First-principles data

When the Σ43 (761)[-111] symmetric tilt grain boundary in fcc Al is calculated with r2SCAN + Landauer transport (remark: this method missed its lab check), the specific resistance is 0.265 fΩ m², the mean electron reflection probability is 26.7 % and the Landauer conductance per area is 1.006 ×10¹⁵ S/m².
When the Σ9 (111)/(-1-15)[1-10] asymmetric tilt grain boundary in CsCl-type NiAl is calculated with PBEsol + Landauer transport (remark: the same calculation in r2SCAN missed its lab check on pure metals' clean boundaries), the specific resistance is 0.868 fΩ m², the mean electron reflection probability (incident from the (111) grain) is 49.6 %, the mean electron reflection probability (incident from the (-1-15) grain) is 45.3 % and the Landauer conductance per area is 0.5463 ×10¹⁵ S/m².